{"compound": "La4TiZrO10", "space_group": "Amm2", "method": "hybrid DFT (HSE06)", "calculated direct gap Eg,dir [eV]": 4.842, "median of the optical transition energies [eV]": 9.730}
{"compound": "Hf4NbMoN6", "space_group": "Amm2", "method": "PET-OMat-S (machine-learned potential)", "frequency of the lowest Γ-point optical mode (negative values denote imaginary frequencies) [cm⁻¹]": 123.2}
{"compound": "Sr2Cu2ZrSe5", "space_group": "C2/m", "system": "+3% uniaxial strain along [010], other dimensions held", "method": "hybrid DFT (HSE06)", "calculated direct gap Eg,dir [eV]": 0.983}
{"compound": "Pt2Ni3CoAl6", "space_group": "Amm2", "method": "PET-OMat-S (machine-learned potential)", "formation enthalpy [eV/atom]": -0.73}
{"compound": "Mo4AlRuN2", "space_group": "P-6m2", "system": "-0.5% uniaxial strain along [11-20]", "method": "DFT (r2SCAN)", "average volume per atom [Å^3/atom]": 12.6}
{"compound": "As4B2Ga3Sb", "space_group": "Cm", "method": "hybrid DFT (HSE06)", "calculated energy gap [eV]": 1.26}
{"compound": "ClISc", "space_group": "P-1", "method": "TM", "remark": "doubtful: it includes the strain energy of another functional's geometry", "formation enthalpy [eV/atom]": -1.69}
{"compound": "InGaZnO4", "space_group": "R3m", "system": "+1.5% biaxial strain in the (10-10) plane, other dimensions held", "experimental value": "unstrained InGaZnO4 (amorphous): electron mass = 0.34 m_e", "method": "DFT (PBEsol)", "CBM effective mass [mₑ]": 0.17}
{"compound": "Al8As4GaInP6", "space_group": "Pm", "method": "OFR2", "calculated direct gap Eg,dir [eV]": 1.500}
{"compound": "CdCu2S2Se2Si", "space_group": "C2", "method": "DFT (r2SCAN)", "bulk modulus B [GPa]": 74}
{"compound": "PtAg3", "space_group": "I4/mmm", "method": "EAM (force field)", "average volume per atom [Å^3/atom]": 15.8}
{"compound": "Au2In3Ni6Pd", "space_group": "P3m1", "method": "DFT (LDA)", "calculated energy gap [eV]": 0.00}
{"compound": "Ba3CoCu2La6", "space_group": "P-31m", "method": "DFT (r2SCAN)", "calculated energy gap [eV]": 0.00}
{"compound": "AlSnTi4", "space_group": "P-6m2", "method": "DFT (r2SCAN)", "average volume per atom [Å^3/atom]": 17.4}
{"compound": "Rh2B3", "space_group": "P63/mmc", "method": "DFT (PBEsol)", "DOS near EF (about ±0.2 eV) [states/eV per atom]": 0.429, "G_Hill [GPa]": 90.70, "aggregate Young's modulus Y (VRH) [GPa]": 245.3, "C11 [GPa]": 318.7, "C12 [GPa]": 210.9, "C13 [GPa]": 242.4}
{"compound": "TaNi5Al4", "space_group": "P4/mmm", "method": "MACE-MPA-0 (machine-learned potential)", "bulk modulus B [GPa]": 176}
{"compound": "Ti3GeN2", "space_group": "P63/mmc", "system": "-1.5% biaxial strain in the (11-20) plane", "method": "DFT (PBEsol)", "DOS near EF (about ±0.4 eV) [states/eV per atom]": 0.447, "energy relative to the unstrained structure [meV/atom]": 7.026, "average in-plane normal stress (+ tensile, − compressive) [GPa]": -6.637}
{"compound": "CaNi2O4", "space_group": "P2/c", "method": "PBE+U", "largest atomic spin magnetic moment [μ_B]": 1.180}
{"compound": "FeHf2NiO6", "space_group": "R3", "method": "SevenNet-0 (machine-learned potential)", "frequency of the lowest Γ-point optical mode (negative values denote imaginary frequencies) [cm⁻¹]": 98.66}
{"compound": "NiPd4Se", "space_group": "C2/m", "method": "hybrid DFT (HSE06)", "remark": "doubtful: it includes the strain energy of another functional's geometry", "formation enthalpy [eV/atom]": -0.09}
{"compound": "Cs3NbO4", "space_group": "Imm2", "system": "+1.5% biaxial strain in the (001) plane, other dimensions held", "method": "hybrid DFT (HSE06)", "CBM effective mass [mₑ]": 0.55}
{"compound": "I6LaNaTl2", "space_group": "R3", "method": "optPBE-vdW", "frequency of the lowest Γ-point optical mode (negative values denote imaginary frequencies) [cm⁻¹]": 24.44}
{"compound": "C10H6I6N2O2", "space_group": "P-1", "method": "r2SCAN+D3(BJ)", "remark": "doubtful", "CBM effective mass [mₑ]": 3.71}
{"compound": "Ag2ScAlO4", "space_group": "P2/m", "method": "DFT (r2SCAN)", "average volume per atom [Å^3/atom]": 12.4}